DFT results

- a-InGaO (In:Ga = 2:1), O atom (neighbours In at 2.00 Å (which has 5 O), In at 2.04 Å (6 O), In at 2.19 Å (6 O)), melt-quench model no. 8, without defects, 1 eV smearing, energy calibration from the experimental ZnO peak position: r²SCAN with half a core hole (remark: such values missed their lab check; a learned potential made the glass) peak energy of the O K-edge absorption (5th of 5 peaks) 544.5 eV
- a-InZnO (In:Zn = 5:1), O atom (neighbours Zn at 1.88 Å (which has 4 O), In at 2.02 Å (5 O), In at 2.08 Å (6 O); 3.49 Å from the defect) at an O vacancy (charge +2; the missing O was bonded to 4 In; nearest metals In at 2.3 Å, In at 2.7 Å, In at 2.7 Å, In at 2.9 Å and In at 3.5 Å), smeared by 1 eV, energy axis anchored to the peak position measured for ZnO: r²SCAN with half a core hole (remark: such values missed their lab check; a learned potential made the glass; includes a lasting rearrangement of the glass) peak energy of the O K-edge absorption (5th of 5 peaks) 546.4 eV
- amorphous In-Ga-Zn oxide (In:Ga:Zn = 2:3:1), O atom (neighbours Ga at 1.82 Å (which has 4 O), In at 2.05 Å (5 O), In at 2.15 Å (6 O); 1.91 Å from the defect) at an O vacancy (charge +2; the missing O was bonded to 2 In, 1 Ga and 1 Zn; nearest metals In at 2.3 Å, In at 2.6 Å, Zn at 2.7 Å, Ga at 2.7 Å and In at 3.4 Å), 1 eV broadening, energy scale calibrated to ZnO's measured peak: r²SCAN with a full core hole (remark: such values missed their lab check; a learned potential made the glass) peak energy of the O K-edge absorption (5th of 5 peaks) 544.5 eV
- a-InGaO (In:Ga = 1:5), O atom (neighbours Ga at 1.91 Å (which has 5 O), Ga at 1.93 Å (5 O), Ga at 1.94 Å (5 O)), melt-quench model no. 8, without defects, 1 eV smearing, energy calibration from the experimental ZnO peak position: LAK with a full core hole on r²SCAN geometries (remark: such values missed their lab check; a learned potential made the glass) peak energy of the O K-edge absorption (5th of 5 peaks) 547.4 eV